First-principles data

Task: estimate the HSE06 on r2SCAN geometries result for an O atom (bonded to 1 In and 2 Ga at 1.89 to 2.22 Å) in a-InGaZnO4 at a low density of 4.75 g/cm³ (defect-free, quenched sample 4) (remark: such values missed their lab check; a learned potential made the glass).
Answer: C_Q (e²qQ/h) of ¹⁷O 5.00 MHz

Task: estimate the r²SCAN result for an O atom (bonded to 3 In and 1 Zn at 2.06 to 2.43 Å) in amorphous In-Ga-Zn oxide (In:Ga:Zn = 2:1:3) (defect-free, quenched sample 1) (remark: such values missed their lab check; a learned potential made the glass).
Answer: C_Q (e²qQ/h) of ¹⁷O 5.20 MHz and asymmetry parameter η of the electric field gradient tensor 0.36